Formula	Symmetry	Theory	Result
Ni4La2As3P	P-4m2	r²SCAN	5d orbital population per La atom (occupied states) 2.3; barycentre of the filled part of the La 5d band referenced to the Fermi energy -3.31 eV; 4f orbital population per La atom (occupied states) 0.2; barycentre of the filled part of the La 4f band referenced to the Fermi energy -2.06 eV; 3d orbital population per Ni atom (occupied states) 8.9; barycentre of the filled part of the Ni 3d band referenced to the Fermi energy -2.10 eV
BaAg3Sb2	P-3m1	r2SCAN+rVV10	5p orbital population per Sb atom (occupied states) 4.3; barycentre of the filled part of the Sb 5p band referenced to the Fermi energy -2.29 eV
TiSbSe3	Pnma	r2SCAN+rVV10	3d orbital population per Ti atom (occupied states) 2.7; barycentre of the filled part of the Ti 3d band referenced to the Fermi energy -2.44 eV; 5s orbital population per Sb atom (occupied states) 1.9; barycentre of the filled part of the Sb 5s band referenced to the Fermi energy -9.44 eV; 5p orbital population per Sb atom (occupied states) 2.5; 4p orbital population per Se atom (occupied states) 4.5
potassium platinum silver boride (KPt6AgB2)	P6/mmm	r²SCAN	2p orbital population per B atom (occupied states) 2.5; barycentre of the filled part of the B 2p band referenced to the Fermi energy -5.31 eV
Pd2InSi	Pmmn	r²SCAN	4d orbital population per Pd atom (occupied states) 9.3; barycentre of the filled part of the Pd 4d band referenced to the Fermi energy -4.01 eV; 5s orbital population per In atom (occupied states) 1.2; barycentre of the filled part of the In 5s band referenced to the Fermi energy -5.52 eV; 5p orbital population per In atom (occupied states) 1.9; barycentre of the filled part of the In 5p band referenced to the Fermi energy -3.13 eV
niobium vanadium gallium carbide (NbV3Ga2C2)	P3m1	r²SCAN	4p orbital population per Ga atom (occupied states) 2.2; barycentre of the filled part of the Ga 4p band referenced to the Fermi energy -3.32 eV; 2p orbital population per C atom (occupied states) 3.2; barycentre of the filled part of the C 2p band referenced to the Fermi energy -4.65 eV
manganese gallium oxide (Mn2Ga4O9)	C2/c	r2SCAN+U	3d orbital population per Mn atom (occupied states) 4.9; centroid of the occupied Mn 3d PDOS (E_VBM = 0) -3.81 eV; 4s orbital population per Ga atom (occupied states) 0.5; centroid of the occupied Ga 4s PDOS (E_VBM = 0) -6.81 eV; 4p orbital population per Ga atom (occupied states) 0.7; centroid of the occupied Ga 4p PDOS (E_VBM = 0) -4.82 eV
Zn3GaRhO6	R3m	r²SCAN	4d orbital population per Rh atom (occupied states) 7.3; centroid of the occupied Rh 4d PDOS (E_VBM = 0) -2.16 eV; 2p orbital population per O atom (occupied states) 5.1; centroid of the occupied O 2p PDOS (E_VBM = 0) -4.49 eV
Ba2Pt4In3Bi intermetallic	P-4m2	r²SCAN	5p orbital population per In atom (occupied states) 2.1; barycentre of the filled part of the In 5p band referenced to the Fermi energy -2.94 eV; 6s orbital population per Bi atom (occupied states) 1.8; barycentre of the filled part of the Bi 6s band referenced to the Fermi energy -11.19 eV; 6p orbital population per Bi atom (occupied states) 3.4; barycentre of the filled part of the Bi 6p band referenced to the Fermi energy -3.33 eV
Rh2AuIn4	R-3m	r²SCAN	5p orbital population per In atom (occupied states) 1.8; barycentre of the filled part of the In 5p band referenced to the Fermi energy -3.30 eV
CuLiSbO4	Imma	r2SCAN+U	2p orbital population per O atom (occupied states) 5.1; centroid of the occupied O 2p PDOS (E_VBM = 0) -3.19 eV
Sr6I7Br5	Amm2	r2SCAN+rVV10	5p orbital population per I atom (occupied states) 5.8; centroid of the occupied I 5p PDOS (E_VBM = 0) -0.98 eV; 4p orbital population per Br atom (occupied states) 5.8; centroid of the occupied Br 4p PDOS (E_VBM = 0) -1.75 eV
In2ZnSeS3	P2/m	r2SCAN+rVV10	3d orbital population per Zn atom (occupied states) 10; centroid of the occupied Zn 3d PDOS (E_VBM = 0) -6.07 eV; 5s orbital population per In atom (occupied states) 0.9; centroid of the occupied In 5s PDOS (E_VBM = 0) -6.26 eV; 5p orbital population per In atom (occupied states) 1.5; 4p orbital population per Se atom (occupied states) 4.8
UTe4Cl6	C2/m	r2SCAN+rVV10	6d orbital population per U atom (occupied states) 2.2; 5f orbital population per U atom (occupied states) 2.8; barycentre of the filled part of the U 5f band referenced to the Fermi energy -1.14 eV; 5s orbital population per Te atom (occupied states) 1.9; barycentre of the filled part of the Te 5s band referenced to the Fermi energy -11.48 eV; 5p orbital population per Te atom (occupied states) 3.7
Pr2Mn3Cu9As7	P-6	r²SCAN	5d orbital population per Pr atom (occupied states) 2.3; barycentre of the filled part of the Pr 5d band referenced to the Fermi energy -3.68 eV; 3d orbital population per Mn atom (occupied states) 5.5; barycentre of the filled part of the Mn 3d band referenced to the Fermi energy -3.73 eV; 3d orbital population per Cu atom (occupied states) 9.7; barycentre of the filled part of the Cu 3d band referenced to the Fermi energy -3.65 eV
Zr8Rh3Cu	P4/mmm	r²SCAN	4d orbital population per Zr atom (occupied states) 3.0; barycentre of the filled part of the Zr 4d band referenced to the Fermi energy -1.77 eV; 4d orbital population per Rh atom (occupied states) 8.3; barycentre of the filled part of the Rh 4d band referenced to the Fermi energy -3.03 eV; 3d orbital population per Cu atom (occupied states) 9.7; barycentre of the filled part of the Cu 3d band referenced to the Fermi energy -3.28 eV
MgPt4CuGa2 intermetallic	R-3m	r²SCAN	4p orbital population per Ga atom (occupied states) 2.5; barycentre of the filled part of the Ga 4p band referenced to the Fermi energy -4.72 eV
Sr2IrPdGa4	Amm2	r²SCAN	5d orbital population per Ir atom (occupied states) 8.2; barycentre of the filled part of the Ir 5d band referenced to the Fermi energy -2.64 eV; 4d orbital population per Pd atom (occupied states) 9.3; barycentre of the filled part of the Pd 4d band referenced to the Fermi energy -3.57 eV; 4s orbital population per Ga atom (occupied states) 1.3; barycentre of the filled part of the Ga 4s band referenced to the Fermi energy -6.37 eV
Sc2IrPtGa4 intermetallic	Amm2	r²SCAN	4s orbital population per Ga atom (occupied states) 1.1; barycentre of the filled part of the Ga 4s band referenced to the Fermi energy -7.02 eV; 4p orbital population per Ga atom (occupied states) 2.3; barycentre of the filled part of the Ga 4p band referenced to the Fermi energy -3.45 eV
barium copper plutonium nitride (BaCuPu2N4)	Cmcm	r²SCAN	5f orbital population per Pu atom (occupied states) 4.9; barycentre of the filled part of the Pu 5f band referenced to the Fermi energy -1.65 eV; 2p orbital population per N atom (occupied states) 4.0; barycentre of the filled part of the N 2p band referenced to the Fermi energy -3.01 eV
potassium iron titanium oxide (KFeTi2O6)	C2/c	r2SCAN+U	2p orbital population per O atom (occupied states) 5.0; centroid of the occupied O 2p PDOS (E_VBM = 0) -2.02 eV
Cr2BaAsO10	P-1	r²SCAN	5p orbital population per Ba atom (occupied states) 5.9; centroid of the occupied Ba 5p PDOS (E_VBM = 0) -9.78 eV; 3d orbital population per Cr atom (occupied states) 3.9; centroid of the occupied Cr 3d PDOS (E_VBM = 0) -3.50 eV; 4s orbital population per As atom (occupied states) 0.5; centroid of the occupied As 4s PDOS (E_VBM = 0) -8.97 eV
LaScNi2	Amm2	r²SCAN	5d orbital population per La atom (occupied states) 2.7; barycentre of the filled part of the La 5d band referenced to the Fermi energy -2.18 eV; 4f orbital population per La atom (occupied states) 0.2; barycentre of the filled part of the La 4f band referenced to the Fermi energy -1.54 eV; 3d orbital population per Sc atom (occupied states) 1.7; barycentre of the filled part of the Sc 3d band referenced to the Fermi energy -1.75 eV
calcium platinum oxide (Ca2Pt2O7)	Fd-3m	r²SCAN	5d orbital population per Pt atom (occupied states) 7.4; barycentre of the filled part of the Pt 5d band referenced to the Fermi energy -4.32 eV; 2p orbital population per O atom (occupied states) 5.0; barycentre of the filled part of the O 2p band referenced to the Fermi energy -2.85 eV